formula & symmetry & system & functional & remark & result \\
\hline
the reaction NiCp(NO)(g) + 4 SiH2I2(g) → NiSi2(s) + CpH(g) + 2 SiI4(g) + 7/2 H2(g) + NO(g) & - & - & RPBE//rev-vdW-DF2 & this method missed its lab check, putting depositions too far uphill & reaction energy without zero-point or thermal corrections 0.30 eV; reaction Gibbs energy at 200 °C with all gaseous species at partial pressures of 1 bar -0.85 eV; reaction Gibbs energy at 300 °C with all gaseous species at partial pressures of 1 bar -1.07 eV; reaction Gibbs energy at 400 °C with all gaseous species at partial pressures of 1 bar -1.30 eV \\
monoclinic ZrO2 & P21/c & interstitial H & DFT (r2SCAN) & - & QTAIM charge of the H atom with the defect in the +1 charge state 0.59 e; QTAIM charge of the H atom with the defect in the -1 charge state -0.50 e \\
beta-silicon nitride & - & Zr interstitial (Zr_i), in the lowest form on its migration path & DFT-PBEsol & the supercell may bias an open shell's anisotropy; not checked against measurements & lowest of the three principal elastic dipole components, charge +2, Fermi level pinned to the VBM (positive = lattice dilation) 4.7 eV; middle eigenvalue of the elastic dipole tensor, charge state +2, E_F at the valence band maximum (positive for lattice expansion) 8.3 eV; largest principal value of the elastic dipole tensor in charge state +2 with the Fermi level at the VBM (positive for lattice expansion) 8.3 eV \\
the aqueous reaction CH3C(O)OOH + GeHF2(GeH3) → CH3COOH + GeHF2(OGeH3) & - & undissociated molecules at 1 mol/L in pure water, no explicit solvent & DLPNO-CCSD(T)/CBS//B3LYP-D4 plus ωB97M-V/SMD solvation & checked against only a few measurements & Gibbs free energy change for the reaction at 25 °C -376.6 kJ mol⁻¹ \\